We ran r2SCAN+rVV10 on the reaction AlCl3(g) → AlCl2* + Cl* (dissociative adsorption) at two bonded surface atoms (bare Si and bare Si) on otherwise H-terminated Si(110) (1.25 nm² slab cell) (remark: this method missed its lab check on barriers; a higher saddle may lie on the way; the saddle covers only a later part of the step) and found that its Ea (relative to the path's starting point) is 0.05 eV, its ETS − E(separated reactants) is -2.09 eV and its reverse activation barrier Ea(rev) is 0.02 eV. When the etch step (*O)2SiF2 + HCl(g) → (*O)SiClF2 + *OH (HCl breaking the Si-O back bond; once the site has reacted with 1 HF) on amorphous SiO2 with 4.1 OH per nm² (at a site where one Si atom starts bonded to F at 1.57, F at 1.58, O at 1.59, O at 1.61 Å, 1.45 nm² cell) is calculated with HSE06-D3(BJ)//r2SCAN+rVV10 (remark: r2SCAN+rVV10 missed its lab check on barriers; one patch of a glass that a learned potential made; one site of one small amorphous model; the surface is metastable, as it has a lower form), the intrinsic activation energy (relative to the adsorbed reactant) is 1.44 eV, the ETS − E_separated reactants is 0.98 eV and the barrier height for the reverse reaction is 1.02 eV.